Simulation summary

GaIn<sub>3</sub>Se<sub>4</sub> in Pm, no. 6 was studied in PBE+D3(BJ), where its hole mass (harmonic mean over directions) equals 0.115 m_e.

Within PBE, Cd<sub>4</sub>Te<sub>5</sub>Zn in Imm2, no. 44 is found to have a hole mass (harmonic mean over directions) of 0.143 m_e, a shear modulus (Hill average) of 14.72 GPa and a Young's modulus (Hill average) of 38.92 GPa.

Within PBEsol, LiAgS in I4/mmm is found to have a hole mass (harmonic mean over directions) of 1.329 m_e.

Within PBE+D3(BJ), a 2D slab of GaInSSe in R3m, no. 160 (3-layer stack) (remark: doubtful) is found to have a hole mass (harmonic mean over directions) of 2.689 m_e.

CdH<sub>8</sub>Mg<sub>3</sub> in Cmmm, no. 65 was studied in PBEsol, where its hole mass (harmonic mean over directions) equals 0.809 m_e.

A 2D slab of δ-gallium(II) selenide (2-layer stack) was studied in LDA, where its hole mass (harmonic mean over directions) equals 1.995 m_e.

Within PBE, As<sub>4</sub>Ga<sub>4</sub>InP in I-4, no. 82 is found to have a hole mass (harmonic mean over directions) of 0.093 m_e.

Within LDA, Pb<sub>4</sub>S<sub>4</sub>SeSn<sub>2</sub>Te in Amm2, no. 38 is found to have a hole mass (harmonic mean over directions) of 0.719 m_e.